Formula; Space group; Case; Functional; Remark; Result
Al8SbAs7; F-43m; Ru on Al's site, an ordered alloy, on the 16e site with 3 As + 1 Sb neighbours at a mean 2.49 Å; r²SCAN with HSE06 band edges; -; "zero-phonon line for hole capture in charge state 0 0.90 eV; relaxation energy E_rel (hole capture, initial charge 0) 0.17 eV; avg. phonon energy (h⁺ capture at q = 0) 30 meV; Huang–Rhys factor (lower bound) for hole capture in the 0 charge state 5.6; classical activation barrier to radiationless hole capture at a centre of charge 0 0.80 eV; luminescence band width at room temperature for capture of a hole by the defect with charge 0 0.23 eV"
amorphous HfO2 with 6.7 OH groups/nm²; -; S atom (bonded to 4 F) of intact adsorbed SF4, surface coverage 0.84 nm⁻²; r²SCAN+rVV10; one small patch, and a learned potential made the glass; "length of the shortest sulfur–fluorine bond 1.57 Å; longest S–F bond length 1.85 Å; z coordinate relative to the highest non-hydrogen atom of the slab without adsorbate -1.3 Å"
amorphous Si2N2O surface with 1.7 NH2/nm², 3.4 OH/nm² and 3.4 NH/nm²; -; "etch step (*O)SiF3 + H2O(g) → *OH + SiF3(OH)(g) (H2O breaking the last Si-O back bond; once the site has reacted with 2 HF; the site also has a dative bond to *NH2), the Si atom with initial neighbours F 1.64 Å, F 1.64 Å, F 1.67 Å, N 1.74 Å, O 1.77 Å, cleaving its 1.77 Å bond, 1.18 nm² slab cell"; HSE06-D3(BJ)//r²SCAN+rVV10; "one patch of a glass that a learned potential made; one site of one small amorphous model; the reference surface relaxed to a lower form; the surface is metastable, as it has a lower form"; "calculated band gap of the thin slab before the reaction step, including surface states 5.27 eV; E_HOMO − E_vac of the slab before reaction -6.52 eV; vacuum-aligned LUMO level of the starting slab -1.25 eV"
InP; -; complex of a substitutional Cd impurity at the In site and a P-on-In antisite, lowest-energy structure taken separately for each charge; DD-r²SCAN; -; "lowest eigenvalue of the elastic dipole tensor in charge state 0 (positive for lattice expansion) -8.4 eV; middle principal value of the elastic dipole tensor P_ij at q = 0 (positive = expands the crystal) -7.5 eV; largest principal value of the elastic dipole tensor in charge state 0 (positive for lattice expansion) 0.7 eV"
amorphous In-Ga oxide (In:Ga = 1:2); -; "O atom (bonded to 2 In and 1 Ga; 3.74 Å from the defect) at interstitial H (charge -1; as a hydroxyl; nearest metals Ga at 2.3 Å, Ga at 2.5 Å, Ga at 2.5 Å, Ga at 2.6 Å and In at 3.0 Å)"; HSE06 on r²SCAN geometries; "such values missed their lab check; a learned potential made the glass; metals trap two of the electrons, and in HSE06 such forms are almost never as stable as charge +1; includes a lasting rearrangement of the glass"; nuclear quadrupole coupling constant C_Q of ¹⁷O 5.90 MHz
O vacancy near the interface of a-Al2O3 on ML MoS2; -; 6.2 Å into the amorphous Al2O3 from interface 1, total charge 0, reaction: the O vacancy + H2 → 2 H on its cations; RPBE; "one path at one site in one model; may include a change elsewhere in the stack; the H2 is bound to the site; not checked against measurements"; "formation energy of the initial state from the neutral site and gas-phase H2 1.18 eV; energy of the final state with respect to the neutral site plus free H2 -1.31 eV"
an extra N atom in amorphous Ti35Al15N50; -; in one cell, at the highest saddle of the easiest endless path, with nearby atoms Al 1.87, Ti 1.87, Ti 2.30, Ti 2.36 Å away, without zero-point energy; RPBE on rescaled r²SCAN geometries; "not checked against measurements; an unconverged hop may be higher; exchange with the host's own atoms wasn't searched, and may be easier; for H in metallic glasses such barriers are mostly above the measured ones; a learned potential made the glass"; "overall activation barrier per atom for permeation from N2 in the gas phase 2.21 eV; activation energy for diffusion 3.50 eV"
Mg at the Σ = 9 (221)[1-10] symmetric tilt grain boundary in fcc Ir; -; dopant on Ir site, 2.25 dopant atoms/nm²; LAK + Landauer transport; "the same calculation in r2SCAN missed its lab check on pure metals' clean boundaries; may not be converged"; "impurity-induced excess boundary resistance (resistance × area) 0.176 fΩ m²; RA 0.851 fΩ m²; electron reflection coefficient R (mean) 62.1 %; Landauer conductance per unit area 0.7301 ×10¹⁵ S/m²"